Q: What does rVV10 give for Heusler SnPd2Zr?
A: The density of electronic states g(E) within roughly 0.4 eV on either side of the Fermi level is 0.464 states/eV per atom.

Q: What does GGA-PBEsol give for Ag8As (space group I4/mmm)?
A: The density of electronic states g(E) within roughly 0.4 eV on either side of the Fermi level is 0.296 states/eV per atom.

Q: What does SCAN+rVV10 give for a neutral Mn-on-Al antisite in YMn2Al2C (space group P4/mmm) (24-atom cell)?
A: The density of electronic states g(E) within roughly 0.4 eV on either side of the Fermi level is 0.441 states/eV per atom, the near-E_F spin polarization is -22.24 %, the total magnetization of the cell is 14.27 Bohr magnetons and the maximum spin magnetic moment on a single atom is 3.637 Bohr magnetons.

Q: What does GGA-PBEsol give for an As dopant on an O site (site 2 of 2) in BiCd2Ag3O6 (space group C2/m, no. 12) (1 in 18) (remark: doubtful: the average over energy may be far from the value at the Fermi level itself, and can even change the other way)?
A: The density of electronic states g(E) within roughly 0.4 eV on either side of the Fermi level is 0.181 states/eV per atom.